rock-salt sodium fluoride(001) slab [Fm-3m, no. 225], 11.4 Å thick / WC (remark: doubtful: it includes the strain energy of another functional's geometry) / surface energy σ: 0.25 J/m^2
Sc3InN4 [R-3m] / GGA-PBEsol / calculated E_gap: 0.58 eV
iridium oxide(100) slab [P42/mnm, no. 136], 9.0 Å thick / GGA-PBE / mean density of states in a window of roughly ±0.2 eV centred on EF: 0.708 states/eV per atom
ordered In0.4Ga0.6As(11-20) slab [R3m, no. 160], 8.2 Å thick / r2SCAN+D3(BJ) (remark: doubtful: it includes the strain energy of another functional's geometry) / surface energy σ: 0.71 J/m^2
Hf3Se5Te, sheet / LDA / calculated E_gap: 0.40 eV
Pd4Co3(100) slab [C2/m, no. 12], 5.2 Å thick / LDA / mean density of states in a window of roughly ±0.2 eV centred on EF: 1.274 states/eV per atom / spin polarisation near the Fermi level: -77.85 % / largest local spin magnetic moment μ_spin: 1.936 μB
VSiC2 [P3m1, no. 156], In_Si (site 2 of 2), 1/8 substitution / r2SCAN+SOC (remark: doubtful: it includes the strain energy of another functional's geometry) / substitution energy: 2.99 eV
PtHfGe2(010) slab [Pmn21, no. 31], 11.5 Å thick / LDA (remark: doubtful: it includes the strain energy of another functional's geometry) / surface energy σ: 1.65 J/m^2
Al8Cu2RhCo [P422, no. 89] / GGA-PBE / mean density of states in a window of roughly ±0.4 eV centred on EF: 0.451 states/eV per atom
Al [Fm-3m] / optB88-vdW / bulk elastic modulus: 66 GPa; vs measured: bulk modulus = 70 GPa (approximate)
cubic lithium bismuthide / HSEsol / calculated maximum bandgap in the neighbourhood of the Fermi energy: 0.833 eV / calculated E_gap (HOMO-LUMO): 0.833 eV; vs measured: band gap = 0.7 eV (thermal gap)
ordered Ga0.5Sc0.5N [R3m, no. 160] / GGA-PBEsol / a: 3.303 Å / unit cell dimension c: 16.26 Å / crystallographic density Dx: 4.628 g/cm^3 / average nearest-neighbour interatomic distance: 1.988 Å / closest atom–atom distance: 1.951 Å
Sn2S3Se [Cm], sheet, 1 layer / HSE06@PBE / calculated E_gap: 1.86 eV
ordered Hf0.5Zr0.5O2 [Pc, no. 7] / SevenNet-0 (machine-learned potential) / E_f: -3.46 eV/atom
Ta2HfSi6 [C222, no. 21] / WC / mean density of states in a window of roughly ±0.4 eV centred on EF: 0.235 states/eV per atom
Hf3CN2(10-10) slab [P6322, no. 182], 4.7 Å thick / GGA-PBEsol / surface energy σ: 3.33 J/m^2
NbTiO4(100) slab [I-4m2, no. 119], 3.9 Å thick / RPBE / workfunction: 3.61 eV
LiAlNi4Se8 [I-4m2], neutral Se-on-Ni antisite, 28-atom cell, from the pure elements / MACE-MPA-0 (machine-learned potential) / formation energy: 1.63 eV
ordered Sn0.25Ge0.75(11-20) slab [P3m1, no. 156], slab thickness 6.3 Å, H-passivated / GGA-PBE / VBM depth below vacuum: 4.97 eV
ordered AlP0.2As0.8 [I-4m2, no. 119], Sn_Al (site 3 of 3), 1/25 substitution / GGA-PBEsol / a: 3.996 Å / unit cell dimension c: 28.20 Å / doped-site bond distance d_avg, averaged over the 4 nearest neighbours: 2.603 Å / ΔV_atom/V_atom: 0.492 %
ordered HgS0.5Se0.5 [P3m1, no. 156], I_Se, 1/9 substitution / GGA-PBE (remark: doubtful: it includes the strain energy of another functional's geometry) / substitution energy: -0.07 eV
L10 PtPd(110) slab, 17.5 Å thick / MACE-MPA-0 (machine-learned potential) / surface energy σ: 1.92 J/m^2
wurtzite gallium nitride / GGA-PBEsol / calculated E_gap: 1.67 eV; vs measured: band gap = 3.5 eV (wurtzite, 300 K)
Mo3TiN2(010) slab [Imm2, no. 44], 6.3 Å thick / r²SCAN / workfunction: 3.80 eV
ordered CuIn0.5Ga0.5O2 [P-3m1, no. 164], Pt_Cu, 1/8 substitution / PBE+U / cell spin magnetic moment: 0.995 μB / largest local spin magnetic moment μ_spin: 0.357 μB
orthorhombic tridymite (SiO2) [C2221], (110) surface, 4.3 Å film / GGA-PBEsol / VBM depth below vacuum: 8.38 eV; vs measured: SiO2 (amorphous): ionisation energy = 9.4 eV
Si4C3Ge [P-43m, no. 215], V_Ge[0], 64 atoms per supercell, pure elements as reference / PBE+D3 (remark: doubtful: it includes the strain energy of another functional's geometry) / formation energy: 0.76 eV
Sn2Au4K [I4/mcm, no. 140], La_K, 1/4 substitution / GGA-PBE (remark: doubtful) / substitution energy: -0.67 eV
SiGe5N8 [Pm], neutral Cu interstitial, 28-atom cell / r²SCAN / calculated maximum bandgap in the neighbourhood of the Fermi energy: 2.010 eV / calculated E_gap (HOMO-LUMO): 0.000 eV
Hf3ZrS5Se3 [Cm], neutral Zr-on-Hf antisite (next to 5 S and 1 Se), 24-atom cell / HSE06+D3(BJ) / calculated maximum bandgap in the neighbourhood of the Fermi energy: 1.086 eV / calculated E_gap (HOMO-LUMO): 1.086 eV
delafossite AgInO2 [R-3m], (10-10) surface, 5.8 Å film / GGA-PBE / average nearest-neighbour interatomic distance: 2.053 Å / geometric slab thickness excluding atomic radii: 6.683 Å / closest atom–atom distance: 1.975 Å
ordered Hf0.5Zr0.5GeO4 [I-4, no. 82] / SevenNet-0 (machine-learned potential) / polycrystalline shear wave velocity: 3.365 km s⁻¹ / Debye temperature from elastic constants: 510.0 K